DFT results

DFT-r2SCAN run on GaIn2AsSb2 [P3m1, No. 156], (0001)-plane biaxial strain: -1.5% finished: lattice strain perpendicular to the (0001) planes = 0.824 %
DFT-r2SCAN run on GaSc2N3 [P-3m1, No. 164], (0001)-plane biaxial strain: -0.5% finished: lattice strain perpendicular to the (0001) planes = 0.221 %
r2SCAN+D3(BJ) run on Hf2TiSe6 [R-3], -3% biaxial strain in the (0001) plane finished: lattice strain perpendicular to the (0001) planes = 1.370 %
DFT-HSE06 run on HfSeH2 [R3m], -0.75% biaxial strain in the (0001) plane finished: lattice strain perpendicular to the (0001) planes = 0.231 %
r2SCAN+D3(BJ) run on Sn4HfS6Se4 [P3m1, No. 156], (0001)-plane biaxial strain: -0.75% finished: lattice strain perpendicular to the (0001) planes = 0.524 %
DFT-r2SCAN run on Al2Sc5N7 [R-3m, No. 166], (0001)-plane biaxial strain: +1% finished: lattice strain perpendicular to the (0001) planes = -0.372 %
DFT-r2SCAN run on zirconium(IV) nitride [R-3m, No. 166], (0001)-plane biaxial strain: -1.6% finished: lattice strain perpendicular to the (0001) planes = 1.498 %
r2SCAN+D3(BJ) run on Zr2S2SeTe [P3m1, No. 156], (0001)-plane biaxial strain: +1% finished: lattice strain perpendicular to the (0001) planes = -0.532 %